- L21 Ru$_{2}$FeSn, (110) face, thickness t = 4.3 Å: DFT (r2SCAN) (remark: doubtful) E$_{vac}$ − E$_{F}$ 4.57 eV
- hexagonal CoCu (P6$_{3}$/mmc, No. 194), (10-10) face, thickness t = 4.3 Å: DFT-PBEsol E$_{vac}$ − E$_{F}$ 4.86 eV
- orthorhombic MnFeCo$_{2}$ (Immm, No. 71), (010) face, thickness t = 4.1 Å: DFT-PBEsol E$_{vac}$ − E$_{F}$ 4.58 eV
- rhombohedral Hf$_{2}$Ti$_{2}$CN$_{3}$ (R-3m, No. 166), (11-20) face, thickness t = 7.8 Å: DFT-PBE E$_{vac}$ − E$_{F}$ 3.35 eV
- PdNi5 (P2/m), (001) surface, 6.1 Å film: vdW-DF-cx E$_{vac}$ − E$_{F}$ 5.04 eV
- Hf3S4Se2, Br substituting for S (site 1 of 2) in a sheet, 12.5% Br: DFT-PBEsol (remark: doubtful) E$_{vac}$ − E$_{F}$ 4.88 eV
- hexagonal TiP (P6$_{3}$/mmc, No. 194), (11-20) face, thickness t = 6.9 Å: DFT-PBEsol E$_{vac}$ − E$_{F}$ 4.40 eV
- AlRu, (110) film, about 8 Å thick, with Zr for the outermost Al: PW91 E$_{vac}$ − E$_{F}$ 4.36 eV